DFT results

- Cd1 Te6 Zn5 (space group P3m1): MACE-MPA-0 (machine-learned potential) E_f -0.5 eV atom⁻¹